Computed values

pristine copper (100) substrate, surface Cu atom (bonded to 8 Cu, and to Br of the adsorbate; level with the adsorbate-free surface's top heavy atom; one of 4 alike) beside reacted HBr (split into Br (on Cu) and H (on Cu)), coverage = 0.99/nm2
functional: RPBE ΔSCF on r2SCAN+rVV10 geometries
remark: other products may be lower
Cu 2p3/2 core-level binding energy relative to EF (calibrated against one experimental peak): 932.54 eV
Cu 2p3/2 binding energy shift relative to the substrate peak: -0.27 eV